According to DFT-r2SCAN, a P vacancy near the interface between Al2O3 and In-terminated InP(001) (1.9 Å into the InP from interface 2, the lower cation-terminated (001) face of InP against Al2O3, at a site bonded to 4 In) (remark: one site in one model; shallow levels aren't counted; the defect moves or rebonds away from this site; includes a wider rearrangement of the stack) has a preferred charge state in the p-type limit (Fermi level at the InP VBM) of 3 e and a q(E_F = E_CBM), InP of 1 e.